1. Cu2InAlSe2S2 [P1]: HSE06 hybrid DFT calculated least direct gap 1.77 eV, calculated band gap with spin-orbit coupling 1.75 eV
2. Sc$_{2}$NiAg [No. 123], (102) face, spin-paired calculation: r2SCAN meta-GGA work function 3.45 eV
3. TbAl4 [Imma], (011) surface: r2SCAN meta-GGA work function 4.33 eV
4. SrCaMgP2 [Cmc21], interstitial Al: the study of a defect (r2SCAN+rVV10, against HSE06's band edges) defect's formation energy in mid-gap, under the growth that favours it 1.81 eV, interstitial's formation energy in mid-gap, from its element 1.74 eV
5. Cr$_{5}$Si [No. 164]: r2SCAN meta-GGA net moment 0.34 μB/atom
6. Ba$_{3}$Sc$_{2}$TiO$_{8}$ [No. 123], spin-paired calculation: r2SCAN meta-GGA calculated band gap 1.42 eV
7. CdGa$_{4}$P$_{4}$S [No. 160], (11$\bar{2}$0) face: band alignment in G0W0 (on r2SCAN's bands) ionisation energy by G0W0 6.16 eV, electron affinity by G0W0 3.67 eV
8. LiAg$_{7}$Al$_{8}$O$_{16}$ [No. 187]: HSE06 hybrid DFT calculated band gap with spin-orbit coupling 3.10 eV, density 5.88 g/cm³, energy above competing phases 34 meV/atom
9. SrPd$_{4}$Al$_{8}$ [No. 139]: r2SCAN+rVV10 density 5.68 g/cm³, energy above competing phases 26 meV/atom, cohesive energy 4.49 eV/atom, states at Fermi level 0.25 per eV per atom
10. boron monoselenide (BSe) [No. 166]: rev-vdW-DF2 density 4.58 g/cm³, energy above competing phases 12 meV/atom
11. monoclinic dysprosium sesquioxide [No. 12], Co in an interstitial position ($\mathrm{Co_{i}}$): the study of a defect (r2SCAN, against HSE06's band edges) defect's formation energy in mid-gap, under the growth that favours it 2.45 eV, interstitial's formation energy in mid-gap, from its element 2.45 eV
12. ordered ZnSe$_{0.5}$S$_{0.5}$ [No. 115], (100) face: r2SCAN+rVV10 semilocal electron affinity 3.84 eV, semilocal ionisation energy 6.04 eV
13. tetraindium tritelluride (In$_{4}$Te$_{3}$) [No. 58], Na in an interstitial position ($\mathrm{Na_{i}}$): the study of a defect (r2SCAN+rVV10, against HSE06's band edges) defect's formation energy in mid-gap, under the growth that favours it 0.86 eV, interstitial's formation energy in mid-gap, from its element -0.45 eV
14. Sr$_{8}$AlHf$_{7}$N$_{16}$ [No. 12], (100) face: r2SCAN meta-GGA surface energy 0.76 J/m2
15. ordered AlSb$_{0.75}$As$_{0.25}$ [No. 215]: DD-r2SCANH with spin-orbit coupling calculated band gap 1.40 eV
16. Fe$_{4}$CoAl$_{2}$ [No. 166], (11$\bar{2}$0) face, slab: large: learned potential, on a structure that it relaxed and DFT didn't adsorption energy of COOH by a learned potential, on a structure that it relaxed and DFT didn't -1.19 eV, adsorption energy of HCOO by a learned potential, on a structure that it relaxed and DFT didn't -1.67 eV, adsorption energy of COOH less that of HCOO by a learned potential, on a structure that it relaxed and DFT didn't 0.478 eV